Calculated properties

a mean-field microkinetic model on r²SCAN+rVV10//rev-vdW-DF2 (worse than guessing on published processes) predicts that AB-type thermal ALD of Mo on Mo(110) (A = Mo(PhMe)2, B = HCOOH) (doses: 10 Pa for 2 s then 100 Pa for 10 s, with 5 s purges) (remark: this model missed its lab check; the model has no sink for the precursor's carbon, so any that stays limits growth; saturation is unsure, as dense layers rebuild the surface) has a minimum ALD-window substrate temperature (50–400 °C scanned) of 400 °C.

a mean-field microkinetic model on r²SCAN+rVV10//rev-vdW-DF2 (worse than guessing on published processes) gives a two-step thermal ALD cycle for Ru on Ru(10-11) (Ru(cymene)(chd) followed by O2) (doses: 10 Pa for 2 s then 100 Pa for 10 s, with 5 s purges, chd: 1,3-cyclohexadiene, cymene: p-cymene) (remark: this model missed its lab check; the model has no sink for the precursor's carbon, so any that stays limits growth; saturation is unsure, as dense layers rebuild the surface) a minimum ALD-window substrate temperature (50–400 °C scanned) of 300 °C.

a mean-field microkinetic model on rev-vdW-DF2 (worse than guessing on published processes) predicts that the three-step RhCp(CO)2/O3/H2 thermal ALD process for Rh on Rh(211) (doses: 10 Pa for 2 s then 100 Pa for 10 s then 100 Pa for 10 s, with 5 s purges) (remark: this model missed its lab check; every site acts as a step edge in the model; the precursor already loosens a ligand as it lands; the model has no sink for the precursor's carbon, so any that stays limits growth; saturation is unsure, as dense layers rebuild the surface; the precursor may go on decomposing, so the real window may end far lower; the film may be impure) has a minimum ALD-window substrate temperature (50–400 °C scanned) of 150 °C.